a mean-field microkinetic model on r2SCAN+rVV10//rev-vdW-DF2 (worse than guessing on published processes) run on thermal ALD of Rh on Rh(111) from RhH(CO)4, then O2, then H2, doses: 10 Pa for 2 s then 100 Pa for 10 s then 100 Pa for 10 s, with 5 s purges (remark: this model missed its lab check; the model has no sink for the precursor's carbon, so any that stays limits growth; the slab's lower magnetic state isn't used; unlimited, CVD-like growth from an endless supply of gas) finished: net GPC (Rh, 200 °C) = 640 atoms/nm², net GPC (Rh, 300 °C) = 73000 atoms/nm², net GPC (Rh, 400 °C) = 140000 atoms/nm²